CaAuAs (space group P-6m2) by DFT-PBEsol => Debye temperature derived from elastic moduli 224.0 K
tetragonal CaY2O2 (space group I4/mmm), (1 0 1) surface, 11.3 Å film by DFT-PBEsol (remark: doubtful) => mean density of states in a window of roughly ±0.2 eV centred on EF 0.771 states/eV per atom
tetragonal Y2Sc2CSn2 (space group I4/mmm) by MACE-MPA-0 (machine-learned potential) => C44 39.68 GPa, ν_VRH 0.218, polycrystalline longitudinal sound velocity 5.237 km/s, aggregate shear-wave velocity VS 3.143 km/s, Debye temperature derived from elastic moduli 365.8 K
cubic Cu3FeSe4 (space group P-43m), Al substituting for Fe, 1 in 4 by PET-OMat-S (machine-learned potential) => substitutional energy -1.1 eV